Computed values

When the (110) surface of TiAuCu2 [P4/mmm] (8.9 Å film) is calculated with GGA-PBE, the N(E) within ~0.2 eV of EF is 0.886 states/eV per atom, the degree of spin polarisation around EF is 12.52 % and the largest on-site spin moment is 0.215 μB.
When rhombohedral La2SbBi [R-3m] is calculated with PET-OMat-S (machine-learned potential), the lowest optical phonon frequency at Γ (imaginary shown as negative) is 83.11 cm-1.